Calculations on CH2 on the hfac-covered Ru(0001) surface (1.3 hfac nm⁻²) (1.59 nm² cell, hfac: hexafluoroacetylacetonate) with r2SCAN+rVV10//rev-vdW-DF2 (remark: the same calculation in rev-vdW-DF2 missed its lab check on clean surfaces; the clean surface's cell may differ in width) yield an E_ads − E_ads(clean surface), positive if weaker of -0.03 eV.